Computed values

r²SCAN+rVV10 predicts that Co substituting for Al in AgCdAlTe3 in Cm (1 in 6) (remark: doubtful: the moment doesn't fit the electron count, so bands are partly filled on this k-mesh) has a calculated maximum gap around the Fermi energy of 0.770 eV and a calculated HOMO-LUMO gap of 0.000 eV.

r²SCAN+SOC gives SrTiSn₃ in P6₃/mmc, #194 (remark: doubtful: it includes the strain energy of another functional's geometry) a formation enthalpy of -0.46 eV atom⁻¹.

PBEsol predicts that neutral hydrogen at an interstitial site (Hᵢ) in Sc₃N₂ in P-3m1, #164 (scandium-rich, 35 atoms/cell) has a defect formation energy of -0.88 eV.

r2SCAN gives a neutral silicon vacancy (V_Si) (site 3 of 6) in SiSn in Pmm2, #25 (24-atom supercell) a maximum atomic displacement in the host lattice of 2.333 angstrom.

HSE06 predicts that the Tl₂Cu₂ZrS₄(010) surface in C2/m, #12 (t_film = 5.6 Å) has a mean nearest-neighbor separation of 2.444 angstrom, a vertical distance between the film's topmost and bottommost nuclei of 7.045 angstrom and a minimum atomic pair distance r_min of 2.226 angstrom.

r2SCAN gives substitutional aluminum on the gallium site (Al_Ga) in YPd₅Ga in P4/mmm, #123 (1-in-4 replacement) a unit-cell parameter a of 4.084 angstrom, a c lattice constant of 7.061 angstrom, a doped-site bond distance d_avg, averaged over the 8 nearest neighbours of 2.506 angstrom and a change in average atomic volume of -0.105 %.

PBEsol+DMFT gives the Mo₃MnAl₂C₂(11-20) surface in P3m1, #156 (t_film = 4.4 Å) a maximum long-time d-shell magnetic moment in the paramagnetic phase of 2.779 Bohr magnetons and a largest instantaneous d-shell moment m_inst of 3.131 Bohr magnetons.

r2SCAN gives YRhZn₄ in F-43m, #216 a unit-cell parameter a of 7.180 angstrom.